First-principles data

According to transition-state theory on rev-vdW-DF2//r²SCAN+rVV10, tricarbonyl(trimethylenemethane)ruthenium adsorbed on a full inhibitor layer of butylphosphonic acid (bound by BuPO3H2 → PC4H10O3* + ½ H2; 5.9 per nm²), less one molecule per cell, on bare molybdenum(110) (1.54 nm² surface unit cell, gas-phase pressure of 10 Pa) (remark: not checked against measurements; the reference layer relaxed to a lower form; with estimated vibrations) has a log10 of the equilibrium fractional coverage by the intact molecule, ignoring reactions (250 °C) of -11.2.
At the RPBE//r²SCAN+rVV10 level, the reaction Ru(cymene)(chd) → RuC16H20* + H* + H* (in which further bonds part too; Ru(cymene)(chd) = (1,3-cyclohexadiene)(p-cymene)ruthenium) on bare tungsten(110) (simulation cell cross-section 1.13 nm²) (remark: r2SCAN+rVV10 missed its lab check on barriers; from a constrained structure, not a true saddle) shows a transition-state energy (relative to the separated reactants) of -0.09 eV.
According to ωB97M-V/SMD//B3LYP-D4 with 12 explicit outer waters, the neutral complex [WO2Cl(OH)(H2O)2] in water (singlet octahedral complex) has a total intrinsic atomic orbital charge on the outer waters of 0.29 e.
At the r²SCAN on r²SCAN+rVV10 geometries level, a surface Al atom (bonded to 6 Ru and 4 Al, and to Al of the adsorbate; 0.1 Å below the adsorbate-free surface's top heavy atom) beside intact adsorbed Al(NMe2)3 on pristine RuAl (110) facet (adsorption density 1.00 nm⁻²) shows a Bader charge of Al (ground state) of 1.77 e and a Bader charge of Al (with the core hole, counting its charge) of 0.14 e.